Calculated properties

Q: What does r²SCAN give for DyNiAl (space group P-62m)?
A: The dNN(Ni–Al) is 2.52 Å and the dNN(Dy–Ni) is 2.84 Å.

Task: estimate the r²SCAN+rVV10 result for monoclinic Rb₃YU₂S₆ (space group C2/m, no. 12).
Answer: ΔHf -1.89 eV atom⁻¹

Q: What does r²SCAN give for monoclinic Li₂PbMg₃O₆ (space group C2/m, no. 12)?
A: The hole effective mass mh* at 6° from [100] is 1.8 m0, the hole effective mass along [010] is 2.1 m0 and the m* of holes at 6° from the normal to (001) is 4.6 m0.

Q: What does r²SCAN+rVV10 give for NiPd3Se8 (space group C2/m)?
A: The ΔHf is -0.32 eV atom⁻¹.